{"compound": "ordered Mg0.5Cd0.5Cl2", "system": "2D form", "method": "HSE06", "calculated band-gap energy [eV]": 5.85}
{"compound": "shandite-type Ni3Sn2S2", "space_group": "R-3m", "method": "r²SCAN", "N(E) within ~0.2 eV of EF [states/eV per atom]": 0.438}
{"compound": "rhombohedral In2CTe", "space_group": "R3m, No. 160", "system": "-2% biaxial strain in the (0001) plane", "method": "PBEsol", "cell volume per atom [Å^3/atom]": 23.6}
{"compound": "orthorhombic InGa3N3Sb", "space_group": "Pmm2, No. 25", "system": "+0.8% uniaxial strain along [100]", "method": "PBE+D3(BJ)", "N(E) within ~0.2 eV of EF [states/eV per atom]": 0.135}
{"compound": "tetragonal Pb2ZrTiO6 (lead zirconium titanium oxide)", "space_group": "I4mm, No. 107", "method": "PBEsol0", "calculated lowest direct band-gap energy E_dir [eV]": 4.378}
{"compound": "monoclinic Fe2NiPtB4 (iron nickel platinum boride)", "space_group": "Pm, No. 6", "system": "-3% biaxial strain in the (001) plane", "method": "PBEsol", "cell volume per atom [Å^3/atom]": 8.3}
{"compound": "hexagonal MnGa2GeO6", "space_group": "P-6m2, No. 187", "method": "PBE", "net magnetization [μB per atom]": 0.44}
{"compound": "tetragonal BiOI", "space_group": "P4/nmm", "method": "r²SCAN", "average electron effective mass [m0]": 0.32}
{"compound": "monoclinic Sn3GeSi2N8", "space_group": "Pm, No. 6", "system": "at 2 GPa", "method": "r²SCAN", "remark": "doubtful", "hole effective mass (harmonic mean over directions) [m0]": 1.602}
{"compound": "trigonal RuNiCu intermetallic", "space_group": "P3m1, No. 156", "method": "PET-OMat-S (machine-learned potential)", "elastic stiffness constant C44 [GPa]": 76.61, "Poisson's ratio (Voigt–Reuss–Hill average)": 0.299, "polycrystalline longitudinal sound velocity [km s⁻¹]": 5.654, "vt (polycrystal) [km s⁻¹]": 3.030, "Debye temperature from elastic wave velocities [K]": 435.9}
{"compound": "Y2HfTiO7", "space_group": "Cm", "system": "+0.5% biaxial strain in the (100) plane", "method": "PBEsol", "remark": "doubtful: the k-points may have missed a band edge, or a crossing of bands", "average electron effective mass [m0]": 4.06}
{"compound": "rhombohedral In2O3", "system": "-1.6% biaxial strain in the (0001) plane", "lab value": "unstrained In2O3 (corundum (α), R-3c): optical gap = 3.7 eV", "method": "PBE+D3", "calculated band-gap energy [eV]": 1.25}
{"compound": "MgSn3O4", "space_group": "P4mm", "method": "r²SCAN", "hole effective mass (harmonic mean over directions) [m0]": 0.936}
{"compound": "orthorhombic HfZrN (hafnium zirconium nitride)", "space_group": "Cmmm, No. 65", "system": "at 8 GPa", "method": "rev-vdW-DF2", "Fermi-level density of states [states/eV per atom]": 0.472}
{"compound": "B2 LuIr", "method": "BLYP", "remark": "doubtful: the k-mesh, or the interpolation on it, may be too coarse", "N(E) within ~0.2 eV of EF [states/eV per atom]": 0.231, "mean Fermi velocity ⟨vF⟩ [10⁵ m/s]": 2.268}
{"compound": "tetragonal CoPdSi2 (cobalt palladium silicide)", "space_group": "P4/mmm, No. 123", "method": "r²SCAN", "N(E) within ~0.2 eV of EF [states/eV per atom]": 0.586, "mean Fermi velocity ⟨vF⟩ [10⁵ m/s]": 4.710}
{"compound": "hexagonal AlTiGeN", "space_group": "P-6m2, No. 187", "system": "at 6 GPa", "method": "rev-vdW-DF2", "volume strain εV [%]": -9.797}
{"compound": "CaCu5-type SrCu5", "method": "RPBE", "N(E) within ~0.2 eV of EF [states/eV per atom]": 0.469}
{"compound": "trigonal Zn5HgSe2Te4", "space_group": "P3m1, No. 156", "method": "PBE+D4", "formation enthalpy [eV/atom]": -0.39}
{"compound": "tetragonal Sr2HfNbO6 (strontium hafnium niobium oxide)", "space_group": "I4/m, No. 87", "method": "PW91", "calculated band-gap energy [eV]": 0.00}
{"compound": "orthorhombic BaSrHfSnO6", "space_group": "Pmmm, No. 47", "system": "-0.8% uniaxial strain along [010]", "method": "PBE", "cell volume per atom [Å^3/atom]": 14.3}
{"compound": "tetragonal LaYTi2O6 (lanthanum yttrium titanium oxide)", "space_group": "P4/mmm, No. 123", "method": "PBE", "N(E) within ~0.2 eV of EF [states/eV per atom]": 0.419}
{"compound": "rhombohedral CaCeFe2O6 (calcium cerium iron oxide)", "space_group": "R32, No. 155", "method": "PBEsol", "remark": "doubtful", "N(E) within ~0.2 eV of EF [states/eV per atom]": 0.846, "electron spin polarization in an energy window around EF [%]": -68.48}
{"compound": "cubic ZnLi intermetallic", "space_group": "Pm-3m, No. 221", "method": "WC+SOC", "N(E) within ~0.2 eV of EF [states/eV per atom]": 0.306, "mean Fermi velocity ⟨vF⟩ [10⁵ m/s]": 10.57}
{"compound": "Li2GeS3", "space_group": "Cc", "method": "SevenNet-0 (machine-learned potential)", "bulk modulus [GPa]": 27}
{"compound": "tetragonal YSi2TaO8", "space_group": "I-4m2, No. 119", "system": "+1.5% shear strain between [001] and [110]", "method": "SevenNet-0 (machine-learned potential)", "strain energy [meV/atom]": 0.593, "shear stress [GPa]": 1.125}
{"compound": "trigonal ordered Ga0.5Al0.5N", "space_group": "P3m1, No. 156", "system": "+2% biaxial strain in the (0001) plane, other dimensions held", "method": "GW (G₀W₀@PBE)", "calculated lowest direct band-gap energy E_dir [eV]": 3.611}
{"compound": "tetragonal SnZnO2 (tin zinc oxide)", "space_group": "P4mm, No. 99", "system": "at 6 GPa", "method": "LDA", "remark": "doubtful: it relaxed to a cell whose proportions differ from the given one's by over 8%", "cell volume per atom [Å^3/atom]": 13.5}
{"compound": "orthorhombic HAlO2", "space_group": "Pnnm, No. 58", "method": "MACE-MPA-0+D3(BJ) (machine-learned potential)", "total-energy difference E − E_Pnma [meV/atom]": 19.95}
{"compound": "Ni3Zn3GaSb", "space_group": "Amm2", "method": "SevenNet-l3i5 (machine-learned potential)", "remark": "without LO-TO splitting", "highest optical phonon frequency at Γ [1/cm]": 240}
{"compound": "orthorhombic Cu2CoPtAl4 intermetallic", "space_group": "Cmmm, No. 65", "system": "-1% biaxial strain in the (100) plane", "method": "PBEsol", "longest Pt bond length in the first coordination shell [Å]": 2.993, "εzz (z normal to the (100) plane) [%]": 1.639}
{"compound": "orthorhombic ordered Sn0.25Si0.75C", "space_group": "Amm2, No. 38", "method": "GFN1-xTB (tight binding)", "bulk modulus [GPa]": 194}